An ordered monolayer of the thiol C6H5F9S (R-SH → RS* + ½ H2, R = 1H,1H,2H,2H-perfluorohexyl) on Cu(100) (clean surface) (areal density 3.16 nm⁻², 1-molecule supercell) was studied in rev-vdW-DF2 (remark: not checked against measurements; without the metal adatoms that real thiolates bind), where its reaction energy per molecule (from the uncoated surface and the gas, negative if favourable) equals -1.84 eV and its reaction energy per area (from the uncoated surface and the gas, negative if favourable) equals -5.8 eV/nm².
An ordered monolayer of the phosphonic acid C18H39O3P (R-PO(OH)2 → RPO3H* + ½ H2, R = octadecyl) on Pt(111) (clean surface) (areal density 4.28 nm⁻², 2-molecule supercell) was studied in BEEF-vdW on rev-vdW-DF2 geometries (remark: not checked against measurements), where its reaction energy per molecule (from the uncoated surface and the gas, negative if favourable) equals -1.45 eV and its work function of the uncoated surface equals 5.92 eV.